DFT results

At the r²SCAN level, dilute-limit P incorporation in fluorite-type cobalt disilicide (Fm-3m, #225) shows an E_sol(P) of -0.27 eV, a solution energy of P at the solubility limit of 0.18 eV, a P-induced volume change per dopant atom of -1.1 Å^3 and a ΔH_sol(saturation) − ΔH_sol(elemental reference) of 0.44 eV.
At the r²SCAN level, a dilute P solute in PtGe2 (Pnnm) shows an E_sol(P) of -0.31 eV, a solution energy of P at the solubility limit of 0.37 eV, a P-induced volume change per dopant atom of -3.6 Å^3 and a ΔH_sol(saturation) − ΔH_sol(elemental reference) of 0.68 eV.